Calculated properties

r2SCAN+rVV10 predicts that MgTe3 (space group #229) has a share of sunlight that a flat surface absorbs of 17 %, a plasmonic quality −ε1/ε2 at 532 nm of 3.06, a reflectance at 532 nm of 80 % and a transmittance of daylight through a film 10 nm thick of 71 %.